Computed values

formula, space group, functional, calculated band gap [eV]
Sc6AlN7, Immm, rVV10, 0.16